| crystal | symmetry | system | method | remark | ⁶⁹Ga isotropic hyperfine coupling [MHz] | dipolar hyperfine coupling T(⁶⁹Ga) (A∥ = A_iso + 2T) [MHz] |
|---|---|---|---|---|---|---|
| gallium(III) nitride | - | Mo_Ga, charge +2, spin 1/2, about Cs symmetry, nucleus: Ga with 4 N at 1.92 to 2.03 Å, 3.27 Å from the atom with the most spin | PBEsol on HSE06 geometries | the isotropic part lacks core polarization | 2.00 | -0.60 |
| beta-Ga2O3 | C2/m | Ca on Ga's site next to N on O's site, charge +3, spin 1/2, on the O site with 3 Ga at a mean 1.91 Å and the Ga site with 6 O at a mean 2.00 Å, about C1 symmetry, nucleus: Ga with 5 O at 1.84 to 2.15 Å, 2.72 Å from the atom with the most spin | HSE06 | the isotropic part lacks core polarization | 15.4 | 1.91 |